Simulation summary

Tl2MnSnS4 [I-42m] was studied in PBEsol, where its V/N equals 23.9 Å^3/atom.
AgNaCdSiS4 [I-4] (keeping the AgCuCdSiS4 lattice) was studied in HSE06, where its calculated electronic band gap equals 2.76 eV.